Computed values

crystal  case  functional  remark  ⁶⁷Zn quadrupole coupling C_Q (eQV_zz/h) [MHz]
amorphous In-Ga-Zn oxide (In:Ga:Zn = 1:2:1)  Zn atom (bonded to 4 O and 1 H; to 4 O without the defect; 1.90 Å from the defect) at an O vacancy holding two H (charge +2; as one H on metal and a hydroxyl; the missing O was bonded to 2 Ga and 1 Zn; nearest metals Ga at 1.7 Å, Zn at 2.1 Å, Ga at 2.9 Å, Ga at 3.1 Å and Zn at 3.3 Å)  LAK on r²SCAN geometries  such values missed their lab check; a learned potential made the glass; includes a lasting rearrangement of the glass  -23.5